{"formula": "gas-phase reaction GeH3(nPr) → GeH3 + nPr", "xc": "a collision-limit estimate on ωB97M-V//PBE0-D3(BJ)", "remark": "not checked against measurements", "upper bound on log10(k∞/s⁻¹) at 200 °C": -15.2, "upper bound on log10(k∞/s⁻¹) at 300 °C": -9.2, "upper bound on log10(k∞/s⁻¹) at 400 °C": -5.0}
{"formula": "gas-phase reaction GeF3Cl → GeF3 + Cl", "xc": "a collision-limit estimate on ωB97M(2)//PBE0-D3(BJ)", "remark": "not checked against measurements", "upper bound on log10(k∞/s⁻¹) at 200 °C": -26.2, "upper bound on log10(k∞/s⁻¹) at 300 °C": -18.6, "upper bound on log10(k∞/s⁻¹) at 400 °C": -13.4}
{"formula": "gas-phase reaction VMe4 → VMe3 + Me", "xc": "a collision-limit estimate on r2SCAN-D4//PBE0-D3(BJ)", "remark": "not checked against measurements", "upper bound on log10(k∞/s⁻¹) at 200 °C": -6.6, "upper bound on log10(k∞/s⁻¹) at 300 °C": -2.3, "upper bound on log10(k∞/s⁻¹) at 400 °C": 0.7}
{"formula": "gas-phase reaction GaMe2Cl → GaMe2 + Cl", "xc": "a collision-limit estimate on PBE0-D3(BJ)", "remark": "not checked against measurements", "upper bound on log10(k∞/s⁻¹) at 200 °C": -33.3, "upper bound on log10(k∞/s⁻¹) at 300 °C": -24.6, "upper bound on log10(k∞/s⁻¹) at 400 °C": -18.4}